Computed values

## clean Si(001)-2×1 with −3.0% in-plane biaxial strain, reaction C (second layer) + Si (top layer) → C (top layer) + Si (second layer) (direct exchange between the top two layers; the two bonded atoms swap places directly, with no adatom or vacancy to help), surface cell area 2.22 nm²
r²SCAN+rVV10 results
remark: a bare dimer is flat rather than buckled in some state
zero-point correction to the activation barrier: -0.03 eV
zero-point energy correction to the reaction energy: 0.03 eV

## amorphous Al2O3 with 7.2 OH per 100 Å² of surface, HCOOH adsorbed, 1.11 nm² supercell, gas pressure 10 Pa
transition-state theory on optB88-vdW//r²SCAN+rVV10 results
remark: not checked against measurements; includes a surface proton's move; one patch of a glass that a learned potential made; the slab has a lower form
log10 of the equilibrium fractional coverage by the intact molecule at 250 °C, ignoring reactions: -1.7

## amorphous Si3N4 with 4.3 NH2 and 4.3 NH per nm², carrying the product of Mo(C6H6)2 → Mo(C6H6)* + C6H6, reaction Mo(C6H6)* + H2 → MoH(C6H6·H)*, 1.16 nm² supercell, gas pressure 10 Pa
transition-state theory on optB88-vdW//r²SCAN+rVV10 results
remark: not checked against measurements; a lower path may exist; includes a rearrangement of the surface; its edge-sharing tetrahedra may be unusually reactive; its electronic state is in doubt; one patch of a glass that a learned potential made; the adsorbed molecule has a nearly broken bond; the precursor's own reaction is doubtful; the product can fall back, so it assumes a further step that takes 1 s; the slab has a lower form; with estimated vibrations
log10 of the site-normalized net reaction rate in s⁻¹ at 150 °C, with competing channels neglected: -16.5
log10 of the site-normalized net reaction rate in s⁻¹ at 250 °C, with competing channels neglected: -15.3
log10 of the site-normalized net reaction rate in s⁻¹ at 350 °C, with competing channels neglected: -14.5
log10 of the site-normalized net reaction rate in s⁻¹ at 450 °C, with competing channels neglected: -13.9

## tungsten cluster containing 5 atoms, supported on silver(111), lowest in energy among the flat-lying isomers
r²SCAN+rVV10 results
shortest W-W internuclear distance in the cluster: 2.30 Å
shortest distance to a surface Ag atom: 2.77 Å
cluster net charge from Bader analysis: 0.97 e
Hirshfeld net spin population N↑ − N↓ of the cluster: 0.2 μB
adhesion energy relative to the free cluster frozen in its supported geometry (positive = bound): 9.04 eV

## beta-Ga2O3, nearest-neighbor Al(Ga)–Va(Ga) pair, charge -1, spin 1, on the Ga site with 4 O at a mean 1.84 Å and the Ga site with 4 O at a mean 1.84 Å, about C2h symmetry
PBEsol on HSE06 geometries results
total net spin on aluminum atoms: 0.00 electrons
total net spin on gallium atoms: -0.03 electrons
total net spin on oxygen atoms: 2.03 electrons

## amorphous InGaZnO_x (In/Ga/Zn molar ratio 3/1/2), O atom (neighbours Ga at 1.85 Å (which has 4 O), Zn at 1.94 Å (4 O), In at 2.06 Å (5 O)), quenched sample no. 3, free of defects, convolved with a 1 eV broadening function, energies calibrated on the observed peak of ZnO
r²SCAN with a full core hole results
remark: not checked against measurements; a learned potential made the glass
X-ray absorption cross-section σ at O K-edge peak 1 of 3: 1.00 Mb
O K-edge absorption cross section at the 2nd of 3 peaks: 1.06 Mb
σ_peak (O K-edge XAS, peak 3 of 3): 0.39 Mb

## an extra Cl atom in amorphous Ti42Si8N50, in one cell, at the highest saddle of the easiest endless path, with nearby atoms Si 2.08, Ti 2.35, Ti 2.67, Ti 2.73 Å away, without zero-point energy
PBEsol on rescaled r²SCAN geometries results
remark: not checked against measurements; the glass itself settled at a site, which makes this unsure; a site's energy may be too low, if the glass itself settled; the glass itself settled at a saddle, which makes this unsure; a most stable site has a host atom moved to another place, and a lower one may have been missed; for H in metallic glasses such barriers are mostly above the measured ones; a learned potential made the glass
diffusion activation energy: 3.99 eV

## bare C54-phase TiSi2(001), F atom (bonded to Si and Ti of the surface) of reacted WF6 (split into F4W (on Si and Ti), F (on Si and Ti) and F (on Ti)), coverage = 0.64/nm2
r²SCAN ΔSCF on r²SCAN+rVV10 geometries results
remark: its lab check passed, but had no case like this; the thin slab distorts; the surface is metastable, as it has a lower form; other products may be lower
F 1s XPS peak position on a Fermi-referenced binding-energy scale calibrated with one measured line: 685.86 eV

## gaseous GaH2(NEt2), name: (diethylamido)dihydridogallium
B2GP-PLYP-D3(BJ)//ωB97X-D3(BJ) results
remark: not checked against measurements; the ion is at best metastable
adiabatic electron affinity (AEA): -0.11 eV
anion VDE: 0.70 eV

## the aqueous cleavage of the Si-O bond of Si(CH3)3-OSi(OH)3 (a cluster model of a silylated oxide or low-k film) by H3PO4, 3 further explicit waters, etchant at 1 mol/L, direct path with no adduct
PBE0-D3(BJ)/SMD//B3LYP-D4 results
remark: this method missed its lab check
Gibbs energy of activation at 25 °C taken as the largest increase from the reactants or any preceding minimum: 107.2 kJ mol⁻¹
log10 of the reaction rate per bond in 1/s from the Eyring equation at 25 °C with 1 M etchant: -6.0

## B-Ta2O5, Ga(Ta) center, using elemental reference phases for the atomic chemical potentials
rev-vdW-DF2 with HSE06 band edges results
remark: not checked against measurements
formation energy for EF in the middle of the band gap: 5.58 eV
defect charge state q (EF at midgap): -2 e

## electron-induced heterolytic dissociation GaH2(AsH3) → GaH2⁻ + AsH3⁺ in the gas phase
CCSD(T)//ωB97X-D3(BJ) results
remark: not checked against measurements
thermochemical threshold at 0 K: 8.84 eV

## Au (space group Fm-3m), free-standing 0.48 nm thick (111) film, 2 atomic layers
r2SCAN meta-GGA results
relaxed d_1,2 (top layer = 1): 2.451 Å

## gas-phase dissociative ionization e⁻ + Ir(MeCp)(C4H6) → Ir(MeCp) + 1,3-C4H6⁺ + 2 e⁻, ligand: butadiene
r²SCAN-D4//ωB97X-D3(BJ) results
remark: not checked against measurements
thermochemical threshold at 0 K: 13.34 eV

## Cu interstitial in a-Na2Si2O5, Fermi level at the middle of the band gap
r²SCAN+rVV10 on r²SCAN geometries results
remark: not checked against measurements; a learned potential made the glass
minimum-energy charge state q: 1 e

## CHCCHCO on the Si-terminated (111) surface of CoSi2
RPBE//rev-vdW-DF2 results
remark: the same calculation in rev-vdW-DF2 missed its lab check
adsorption energy E_ads (negative = bound): -1.87 eV
ΔEf (vs. CH4(g), H2O(g), H2(g)): 6.94 eV